Simulation summary

compound  system  theory  remark  ∫(ρ↑ − ρ↓) dV over the atom's Voronoi cell [electrons]  spin-up minus spin-down s occupation in the atom's PAW sphere [electrons]  Np↑ − Np↓ in the atom's PAW sphere [electrons]  atomic d spin population ρd (PAW sphere) [electrons]
diamond cubic Si  complex formed by a substitutional Zn dopant and H in an interstitial position, charge 0, spin 1/2, about C1 symmetry, nucleus: Si with 4 Si at 2.36 to 2.37 Å, 6.01 Å from the atom with the most spin  HSE06 hybrid DFT  probably depends on the cell's size  0.034  0.001  0.013  0.002